orthorhombic ordered Sn0.5Ge0.4Si0.1 (Imm2, #44)
functional: HSE06
atomic volume: 28.3 Å³/atom

trigonal Ba3Fe2PbSe9 (P-3m1, #164)
functional: HSE06
E_f: -0.94 eV per atom

orthorhombic CdPbGeO4 (Pmc21, #26), under biaxial strain of -0.8% in the (100) plane
functional: HSEsol+SOC
strain energy per atom: 0.822 meV atom⁻¹
mean biaxial stress (tension positive): -1.227 GPa

CuPtCd4 (P4/mmm)
functional: PBEsol
remark: doubtful
mixing enthalpy with respect to Fm-3m PtCd2 and Fm-3m CuCd2: 4.311 meV atom⁻¹

trigonal CdZn2S3 (P31m, #157)
functional: r2SCAN
remark: without LO-TO splitting
highest-frequency Γ mode without LO–TO splitting: 334 cm⁻¹

hexagonal EuAgBi (P63mc, #186)
functional: SevenNet-0 (machine-learned potential)
lowest zone-center optical phonon frequency (negative if imaginary): 49.00 cm⁻¹

monoclinic Rb2BiSbO4 (C2, #5), +1.5% uniaxial strain parallel to [100]
functional: r2SCAN
remark: without LO-TO splitting
highest-frequency Γ mode without LO–TO splitting: 610 cm⁻¹

tetragonal Ti2NiAu (P4mm, #99)
functional: PBEsol
E_f: -0.40 eV per atom

SrEuCu2As2 (P-3m1)
functional: HSE06
atomic volume: 22.3 Å³/atom

tetragonal SrMoIr (P4/nmm, #129)
functional: r2SCAN
E_f: -0.11 eV per atom

cubic Nb3CrC4 (Pm-3m, #221), under biaxial strain of +1% in the (001) plane
functional: LDA (VWN)
net spin moment: 0.25 Bohr magnetons per atom

B3 magnesium sulfide
functional: HSE06+BSE
refractive index at λ = 589 nm from the Bethe–Salpeter equation: 2.251
measured: MgS (halite type, Fm-3m): refractive index = 2.272 (at 589 nm)